First-principles data

| Formula | Space group | System | Theory | Remark | Quadrupole coupling eQVzz/h of ²⁷Al [MHz] |
|---|---|---|---|---|---|
| α-Al2O3 | R-3c | Cl on O's site next to a vacancy of Al, charge -1, spin 1/2, about C1 symmetry, nucleus: Al with 6 O at 1.82 to 1.99 Å, 1.93 Å from the atom with the most spin | r²SCAN on HSE06 geometries | the sign means little, as η is near 1 | 2.96 |